Q: What does ωB97M-V//ωB97X-D3(BJ) give for gaseous C2F6 (name: hexafluoroethane) (remark: the ion is at best metastable)?
A: The proportion of F 2p character in the MO containing the added electron in the highly elongated anion is 41 %, the proportion of C 2p character in the MO containing the added electron in the highly elongated anion is 39 %, the proportion of C 2s character in the MO containing the added electron in the highly elongated anion is 12 %, the share of the extra electron's orbital in the much stretched anion that lies outside the free atoms' occupied shells is 7 % and the root-mean-square radius of the extra electron's orbital in the much stretched anion is 1.5 Å.